First-principles data

With r²SCAN, we obtain for Ni₂PdPt₂Fe₂ (001) in C2/m (11.7-Å-thick slab) a density of states within about 0.2 eV of the Fermi energy of 0.755 states/eV per atom, a spin polarization P close to the Fermi level of -62.35 % and a highest spin moment of any atom of 3.468 Bohr magnetons.
Calculations on a neutral V_{Zr} center in CuAgZr in P6̄m2 (36-atom cell, μ_i = μ_i(pure element)) with GAM (remark: doubtful: it includes the strain energy of another functional's geometry) yield a formation energy of 2.18 eV.
With MACE-MPA-0 (machine-learned potential), we obtain for FeVTa₂ in Fm3̄m a V/N of 15.1 Å³ per atom.
With HISS, we obtain for Al₄YLaCa₂Si₄ in C2/m a theoretical energy gap of 0.00 eV.
With r²SCAN, we obtain for Ag₂AuMg₃ (110) in P4/mmm (9.3-Å-thick slab) a work function φ of 4.05 eV.
Calculations on Ca₅SrO₆ (010) in C2/m (5.1-Å-thick slab) with r²SCAN yield an E_vac − E_VBM of 3.38 eV.
With HSE06, we obtain for a K_{Eu} center in InPt₄Eu in F4̄3m (sublattice concentration 1/4) (remark: doubtful: it includes the strain energy of another functional's geometry) an energy of substitution of 2.83 eV.
With r²SCAN, we obtain for a N_{O} center (site 3 of 3) in double perovskite WNiCa₂O₆ (sublattice concentration 1/24) a M_tot per cell of 7 Bohr magnetons and a highest spin moment of any atom of 1.672 Bohr magnetons.
Calculations on the (100) surface of BeCd3S4 in I-42m (8.4 Å film) with HSE06 yield a CBM depth below vacuum of 5.09 eV.
With r2SCAN+SOC, we obtain for η-Sn₄Au (100) in Ccce (13.1-Å-thick slab) a theoretical energy gap of 0.00 eV.
With HSEsol, we obtain for Sn₂ZnBeAs₄ in I4̄2m a theoretical energy gap of 0.74 eV.
With GGA-PBEsol, we obtain for CoYb₃ (100) in Pnma (14.3-Å-thick slab) a work function φ of 2.90 eV.
With r²SCAN, we obtain for Al₆Cu₃Ni₂Pt in I4mm an elastic modulus C33 of 198.9 GPa, an elastic modulus C44 of 111.5 GPa and a Voigt-Reuss-Hill Poisson ratio ν_VRH of 0.314.
Calculations on Ni₅Pd₂Fe₂ in C2/m with r2SCAN+rVV10 yield a net spin moment of 1.15 μB per atom.
With r2SCAN+rVV10, we obtain for SnNi₂Nb in Fm3̄m a ΔH_f of -0.22 eV atom⁻¹.
Calculations on Pb₄NaB₃N₆ in Im3̄m with HSE06 yield a theoretical energy gap of 0.00 eV.
Measurements on Pt3Te4 (R-3m) find a = 3.988, c = 35.39 Å (rhombohedral, hexagonal axes). Calculations on mitrofanovite Pt₃Te₄ in R3̄m with r2SCAN+D3(BJ) yield an a of 3.993 Å and a cell length c of 35.86 Å.
With r²SCAN, we obtain for a B_{Ge} center in orthorhombic Cu₂GeSe₃ in Imm2 (sublattice concentration 1/5) an a of 3.873 Å, a unit-cell parameter b of 11.61 Å, a cell length c of 5.552 Å, an average of the 4 shortest interatomic distances from the doping site of 2.117 Å and a volumetric strain based on volume per atom of -3.594 %.
With HISS, we obtain for Ga₂Cu₃Mg (101̄0) in P6₃/mmc (10.8-Å-thick slab) a density of states within about 0.2 eV of the Fermi energy of 0.219 states/eV per atom.
Calculations on CoRuSc₄ (100) in I422 (6.3-Å-thick slab) with HSE06 yield a theoretical energy gap of 0.00 eV.
Calculations on Cu₂CaAs₂ in P4/nmm with HSE06 yield a density of states within about 0.2 eV of the Fermi energy of 0.231 states/eV per atom.
With HSE06, we obtain for VTiW₂O₈ in P2/m (remark: not the ground state) a density of states within about 0.4 eV of the Fermi energy of 0.190 states/eV per atom, a spin polarization P close to the Fermi level of 56.16 % and a highest spin moment of any atom of 1.798 Bohr magnetons.
Calculations on HgCdTeS in Cc with Stillinger-Weber (force field) yield an enthalpy of mixing ΔH_mix from the I4̄2d end members CdHgS₂ and CdHgTe₂ of 18.66 meV atom⁻¹.
With HSE06, we obtain for Zn₄CaBaO₆ in C2/m a theoretical energy gap of 2.95 eV.